Computed values

Al$_{3}$Mn in P4$_{2}$/mnm, tetragonal, (100) surface, 6.2 Å film by PET-OMat-S (machine-learned potential) → specific surface energy 1.62 J m-2
Al$_{2}$AsSb in Amm2, orthorhombic, (110) surface, 7.7 Å film by HSE06 hybrid DFT (remark: doubtful: it includes the strain energy of another functional's geometry) → specific surface energy 0.17 J m-2